Calculated properties

monoclinic YInGa$_{2}$Al$_{2}$As$_{6}$ (Cm) by PBEsol → crystallographic density D$_{x}$ 4.643 g cm⁻³, average nearest-neighbor distance 2.489 Å, a 15.47 Å, lattice constant b 4.126 Å, lattice parameter c 9.917 Å, lattice angle β of the conventional cell 106.9 °
triclinic PbSnS$_{2}$ (P$\bar{1}$) by rev-vdW-DF2 → crystallographic density D$_{x}$ 6.356 g cm⁻³, average nearest-neighbor distance 2.675 Å, a 5.940 Å, lattice constant b 5.946 Å, lattice parameter c 12.22 Å; vs observed: PbSnS2 (teallite, Pnma): density 6.36 g/cm³ (measured specific gravity)
rhombohedral GaIn$_{3}$O$_{6}$ (R3) by r²SCAN → crystallographic density D$_{x}$ 7.082 g cm⁻³, average nearest-neighbor distance 2.050 Å, a 5.391 Å, lattice parameter c 14.26 Å, average distance from the In site to its 6 nearest neighbors 2.194 Å
tetragonal CdTa$_{2}$O$_{6}$ (P4$_{2}$/mnm) by PBEsol → crystallographic density D$_{x}$ 8.495 g cm⁻³, average nearest-neighbor distance 2.013 Å, a 4.864 Å, lattice parameter c 9.423 Å, average distance from the Cd site to its 6 nearest neighbors 2.279 Å
trigonal In$_{4}$SeS$_{3}$ (P$\bar{3}$m1), 17% unlike-species pairs, P$\bar{3}$m1 ordering by r²SCAN+D3(BJ) → crystallographic density D$_{x}$ 4.835 g cm⁻³, average nearest-neighbor distance 2.552 Å, a 3.908 Å, lattice parameter c 32.95 Å
trigonal TaZr$_{2}$SnSe$_{3}$S$_{5}$ (P3m1) by PBE+D3(BJ) → crystallographic density D$_{x}$ 5.583 g cm⁻³, average nearest-neighbor distance 2.588 Å, a 3.536 Å, lattice parameter c 24.15 Å, average distance from the Zr site to its 6 nearest neighbors 2.597 Å
cubic Ba$_{4}$Sn$_{3}$PbO$_{12}$ (Im$\bar{3}$m) by PBE → crystallographic density D$_{x}$ 7.153 g cm⁻³, average nearest-neighbor distance 2.269 Å, a 8.461 Å, average distance from the Pb site to its 6 nearest neighbors 2.169 Å
gamma-AgI by PBEsol → crystallographic density D$_{x}$ 5.819 g cm⁻³, average nearest-neighbor distance 2.792 Å, a 6.447 Å, average distance from the Ag site to its 4 nearest neighbors 2.792 Å; vs observed: density 5.68 g/cm³ (γ, 298 K), a = 6.499 Å (γ, zinc blende, 298 K)
monoclinic LaScO$_{3}$ (P2$_{1}$/m) by PBE → crystallographic density D$_{x}$ 4.741 g cm⁻³, average nearest-neighbor distance 2.099 Å, a 6.174 Å, lattice constant b 4.017 Å, lattice parameter c 6.846 Å, lattice angle β of the conventional cell 106.9 °; vs observed: LaScO3 (perovskite, Pnma): density 5.786 g/cm³ (from unit-cell volume)
tetragonal NbIrAl$_{2}$ (I$\bar{4}$m2) by PBEsol → crystallographic density D$_{x}$ 9.313 g cm⁻³, average nearest-neighbor distance 2.721 Å, a 3.848 Å, lattice parameter c 8.168 Å, average distance from the Ir site to its 12 nearest neighbors 2.777 Å
antiperovskite Co$_{4}$N by PBE (remark: doubtful) → crystallographic density D$_{x}$ 8.051 g cm⁻³
orthorhombic TaVN$_{2}$ (Imm2) by r²SCAN → crystallographic density D$_{x}$ 11.09 g cm⁻³, average nearest-neighbor distance 2.116 Å, a 2.860 Å, lattice constant b 11.07 Å, lattice parameter c 4.914 Å, average distance from the V site to its 6 nearest neighbors 2.142 Å
monoclinic MgMnO$_{2}$ (Cm) by PBE → crystallographic density D$_{x}$ 3.658 g cm⁻³, average nearest-neighbor distance 1.993 Å, a 5.638 Å, lattice constant b 3.331 Å, lattice parameter c 5.377 Å, lattice angle β of the conventional cell 90.30 °
rhombohedral Cs$_{2}$PbCl$_{3}$I$_{3}$ (R3m) by PBEsol → crystallographic density D$_{x}$ 4.567 g cm⁻³, average nearest-neighbor distance 2.966 Å, a 7.999 Å, lattice parameter c 18.90 Å, average distance from the Pb site to its 3 nearest neighbors 2.564 Å
RuCoPtNi (Pmmm) by PBE → crystallographic density D$_{x}$ 13.24 g cm⁻³, average nearest-neighbor distance 2.597 Å, a 3.589 Å, lattice constant b 3.754 Å, lattice parameter c 3.853 Å, average distance from the Pt site to its 12 nearest neighbors 2.640 Å
rhombohedral CoPtCu$_{4}$ (R$\bar{3}$m) by PBEsol → crystallographic density D$_{x}$ 9.792 g cm⁻³, average nearest-neighbor distance 2.354 Å, a 3.840 Å, lattice parameter c 20.25 Å, average distance from the Pt site to its 8 nearest neighbors 2.479 Å
monoclinic HfTi$_{3}$S$_{8}$ (Cm) by PBEsol → crystallographic density D$_{x}$ 3.972 g cm⁻³, average nearest-neighbor distance 2.335 Å, a 11.30 Å, lattice constant b 4.837 Å, lattice parameter c 9.748 Å, lattice angle β of the conventional cell 114.8 °
simple cubic Sn by PBE → crystallographic density D$_{x}$ 6.679 g cm⁻³, average nearest-neighbor distance 3.090 Å, a 3.090 Å, average distance from the Sn site to its 6 nearest neighbors 3.090 Å; vs observed: Sn (white, I41/amd): density 7.304 g/cm³ (293.15 K)
SnBi2Te4 (Cccm) by PBE → crystallographic density D$_{x}$ 6.884 g cm⁻³, average nearest-neighbor distance 3.152 Å, a 8.950 Å, lattice constant b 12.59 Å, lattice parameter c 8.968 Å; vs observed: SnBi2Te4 (trigonal, R-3m): density 7.49 g/cm³ (calculated from lattice parameters)
tetragonal AlGa$_{2}$N$_{2}$As (I$\bar{4}$m2) by PBE → crystallographic density D$_{x}$ 5.112 g cm⁻³, average nearest-neighbor distance 2.062 Å, a 3.491 Å, lattice parameter c 14.36 Å, average distance from the Al site to its 4 nearest neighbors 1.963 Å
tetragonal Ba$_{2}$PbWO$_{6}$ (I4/m) by PBEsol → crystallographic density D$_{x}$ 7.993 g cm⁻³, average nearest-neighbor distance 2.138 Å, a 6.008 Å, lattice parameter c 8.768 Å, average distance from the Pb site to its 6 nearest neighbors 2.462 Å
tetragonal Sr$_{2}$ZrSnO$_{6}$ (P4/mmm) by PBE → crystallographic density D$_{x}$ 5.622 g cm⁻³, average nearest-neighbor distance 2.236 Å, a 5.844 Å, lattice parameter c 4.162 Å, average distance from the Sr site to its 12 nearest neighbors 2.929 Å
Li3Cu5O4 (C2) by r²SCAN → crystallographic density D$_{x}$ 4.475 g cm⁻³, average nearest-neighbor distance 1.823 Å, a 5.986 Å, lattice constant b 6.053 Å, lattice parameter c 8.249 Å, lattice angle β of the conventional cell 91.91 °
orthorhombic SnSi$_{3}$ (Pmn2$_{1}$) by PBE → crystallographic density D$_{x}$ 3.538 g cm⁻³, average nearest-neighbor distance 2.417 Å, a 4.044 Å, lattice constant b 6.707 Å, lattice parameter c 7.025 Å, average distance from the Sn site to its 4 nearest neighbors 2.603 Å